Formula & Space group & Case & Theory & Remark & Surface formation energy [J/m^2] \\
\hline
In₂AlNAs₂(112̄0) slab & P3m1, trigonal & 7.9 Å thick layer & PET-MAD-S 1.6 (machine-learned potential) & - & 0.54 \\
Ti₂SnN(112̄0) slab & P6₃/mmc, hexagonal & 6.3 Å thick layer & HSE & doubtful: it includes the strain energy of another functional's geometry & 1.58 \\
KHS & R3m & (11-20) surface, 4.9 Å film & r²SCAN & - & 0.24 \\
MgAgCl₃(101̄0) slab & P3̄1m, trigonal & 5.7 Å thick layer & N12 & doubtful: it includes the strain energy of another functional's geometry & 0.17 \\
PdNi₄(100) slab & C2/m, monoclinic & 3.6 Å thick layer & GGA-PBEsol & - & 2.33 \\
Y₄Ag₂InGa(112̄0) slab & R3̄m, rhombohedral & 10.2 Å thick layer & r²SCAN+D3(BJ)-ATM & - & 1.22 \\
Pt₅Cu₂Ga(100) slab & Pbam, orthorhombic & 5.4 Å thick layer & GGA-PBEsol & - & 2.11 \\
Ga₂Al₂NP₃(010) slab & Cm, monoclinic & 9.1 Å thick layer & WC & doubtful: it includes the strain energy of another functional's geometry & 0.75 \\
CuPSe(001) slab & Pnma, orthorhombic & 10.7 Å thick layer & rev-vdW-DF2 & doubtful: it includes the strain energy of another functional's geometry & 1.13 \\
ZrCoGa & P-62m & (10-10) surface, 19.8 Å film & vdW-DF-cx & doubtful: it includes the strain energy of another functional's geometry & 2.35 \\
RhSn₂(101) slab & I4/mcm, tetragonal & 10.6 Å thick layer & PET-OMat-S (machine-learned potential) & - & 0.80 \\
LuTeH(112̄0) slab & P6̄m2, hexagonal & 3.9 Å thick layer & HSE & - & 0.47 \\
Sc4Pd2NiZn & R-3m & (11-20) surface, 6.9 Å film & HSE03 & doubtful: it includes the strain energy of another functional's geometry & 1.26 \\
BaZrP₂(112̄0) slab & R3̄m, rhombohedral & 9.8 Å thick layer & HSE & doubtful: it includes the strain energy of another functional's geometry & 0.87 \\
K₂CdCl₄(100) slab & C2/m, monoclinic & 22.9 Å thick layer & HSE & - & 0.20 \\
Sr5AgZn4 & P4/mmm & (101) surface, 11.2 Å film & GGA-PBEsol & - & 0.75 \\